r2SCAN+SOC run on Nb4Pd5 in I4/mmm, no. 139, point defect V_Pd⁰ (next to 4 Nb and 8 Pd), 27-atom simulation cell, Pd-rich chemical potentials (remark: doubtful: it includes the strain energy of another functional's geometry) finished: energy of formation = 2.0 eV
PBEsol run on NbW4CrN6 in P-6m2, no. 187, point defect V_N⁰ (next to 6 W), 48-atom supercell, referenced to the pure elements (remark: not the ground state; doubtful: the cells may be in different spin or electronic states, so their differences needn't come from the stated change) finished: energy of formation = 0.5 eV
PET-MAD-S 1.6 (machine-learned potential) run on La2CuZn4Ga3 in P-4m2, neutral Ga vacancy (5-fold site), 30-atom cell, from the pure elements finished: energy of formation = 1.4 eV
rVV10 run on TiPt3S8 in P-3m1, neutral Ti vacancy, 48-atom cell, from the pure elements finished: energy of formation = 6.7 eV
rMS-RPBEl run on delafossite YbAgO2, point defect H_i⁰, 28-atom supercell, referenced to the pure elements (remark: doubtful: it includes the strain energy of another functional's geometry) finished: energy of formation = 2.1 eV
HSE06 run on Sr3HfNb2O9 in P4/mmm, no. 123, point defect V_Sr⁰ (site 2 of 2), 30-atom supercell, referenced to the pure elements (remark: doubtful: it includes the strain energy of another functional's geometry) finished: energy of formation = 2.1 eV
HSE06 run on CaPt3P in I4mm, no. 107, point defect P_i⁰, 25-atom supercell, referenced to the pure elements (remark: doubtful: it includes the strain energy of another functional's geometry) finished: energy of formation = 1.7 eV
r2SCAN+SOC run on Hf2TaSe6, point defect Ta_Hf⁰ in a sheet, 36-atom supercell, referenced to the pure elements (remark: doubtful: it includes the strain energy of another functional's geometry) finished: energy of formation = 1.8 eV
PBEsol run on Na2BiSbTe4 in P2/m, no. 10, point defect Sb_Bi⁰, 32-atom supercell, referenced to the pure elements finished: energy of formation = 0.3 eV
r2SCAN+rVV10 run on SrBiAs in Cmcm, no. 63, point defect V_Sr⁰, 30-atom supercell, referenced to the pure elements finished: energy of formation = 3.8 eV
HSE06 run on Ba4PtPdBr2 in P2/m, neutral Pt vacancy, 32-atom cell, from the pure elements (remark: doubtful: it includes the strain energy of another functional's geometry) finished: energy of formation = 2.0 eV
HSE06+D3(BJ) run on HfZrS3Te in P-3m1, neutral Zr vacancy, 36-atom cell, from the pure elements (remark: doubtful: it includes the strain energy of another functional's geometry) finished: energy of formation = 5.4 eV
PBEsol run on TlSbTeO6 in P312, no. 149, point defect Xe_i⁰, 27-atom supercell, referenced to the pure elements finished: energy of formation = 2.6 eV
PBEsol run on Zn3Al2S5Se in R3, no. 146, point defect Se_S⁰ (site 1 of 3), 33-atom supercell, referenced to the pure elements finished: energy of formation = 0.5 eV
r2SCAN+SOC run on HfTi3C2 in P63/mmc, no. 194, point defect Ti_Hf⁰, 48-atom supercell, referenced to the pure elements (remark: doubtful: it includes the strain energy of another functional's geometry) finished: energy of formation = 0.0 eV
r2SCAN run on SnGe2C in P-6m2, no. 187, point defect C_i⁰, 32-atom supercell, referenced to the pure elements finished: energy of formation = 3.4 eV
r2SCAN+D3(BJ) run on RbTi5Se8 in C2/m, neutral Se vacancy (site 3 of 4), 28-atom cell, from the pure elements (remark: doubtful: it includes the strain energy of another functional's geometry) finished: energy of formation = 3.7 eV
optB88-vdW run on LiSrBi in Pnma, no. 62, point defect Bi_Sr⁰, 24-atom supercell, referenced to the pure elements (remark: doubtful: it includes the strain energy of another functional's geometry) finished: energy of formation = 2.6 eV
LDA run on Mg3CdS2Se2 in Cmm2, no. 35, point defect V_Se⁰, 32-atom supercell, referenced to the pure elements (remark: doubtful: it includes the strain energy of another functional's geometry) finished: energy of formation = 3.6 eV
vdW-DF-cx run on Hf3N2O3 in Cmc21, neutral N vacancy (3-fold site), 32-atom cell, from the pure elements (remark: doubtful: it includes the strain energy of another functional's geometry) finished: energy of formation = 5.3 eV
LDA run on PbSn3Se4 in Cmmm, neutral Pb-on-Sn antisite (site 1 of 2), 32-atom cell, from the pure elements (remark: doubtful: it includes the strain energy of another functional's geometry) finished: energy of formation = -0.3 eV
PET-OMAD-S (machine-learned potential) run on La2Ru2Al in Immm, no. 71, point defect V_Ru⁰, 35-atom supercell, referenced to the pure elements finished: energy of formation = 0.3 eV
MACE-MPA-0 (machine-learned potential) run on Ti6GaSn2 in P31m, neutral C interstitial, 27-atom cell, from the pure elements finished: energy of formation = -0.7 eV
LDA run on Pb7Se5Te2 in C2/m, no. 12, point defect V_Te⁰, 42-atom supercell, referenced to the pure elements (remark: doubtful: it includes the strain energy of another functional's geometry) finished: energy of formation = 2.4 eV
HSE06 run on CaMg11Pd in C2/m, no. 12, point defect V_Mg⁰ (next to 1 Ca, 12 Mg and 1 Pd), 52-atom supercell, referenced to the pure elements (remark: doubtful: it includes the strain energy of another functional's geometry) finished: energy of formation = 0.8 eV
HSE06 run on Ir2Ga in P2/m, no. 10, point defect H_i⁰, 24-atom simulation cell, Ga-rich chemical potentials (remark: doubtful: it includes the strain energy of another functional's geometry) finished: energy of formation = 0.5 eV
r2SCAN run on In5AlAs6 in R3, no. 146, point defect Al_In⁰ (site 1 of 3), 24-atom supercell, referenced to the pure elements finished: energy of formation = -0.4 eV
SevenNet-0 (machine-learned potential) run on Sr2TiRuO6 in Fm-3m, no. 225, point defect Ti_Sr⁰, 40-atom supercell, referenced to the pure elements finished: energy of formation = 0.5 eV
r2SCAN+SOC run on LaCuAuGe2 in I-4m2, no. 119, point defect Au_La⁰, 25-atom supercell, referenced to the pure elements (remark: doubtful: it includes the strain energy of another functional's geometry) finished: energy of formation = 4.7 eV
r2SCAN+D3(BJ)-ATM run on Y3Sc5N8 in Pm, no. 6, point defect V_Sc⁰ (site 1 of 5), 32-atom supercell, referenced to the pure elements finished: energy of formation = 10.7 eV
optB86b-vdW run on K2PbSeTe in P21/m, no. 11, point defect V_Pb⁰, 40-atom supercell, referenced to the pure elements (remark: doubtful: it includes the strain energy of another functional's geometry) finished: energy of formation = 2.5 eV
HSE06 run on Cd2Zn2SSe3 in Amm2, no. 38, point defect V_Zn⁰ (next to 4 Se), 32-atom supercell, referenced to the pure elements (remark: doubtful: it includes the strain energy of another functional's geometry) finished: energy of formation = 4.3 eV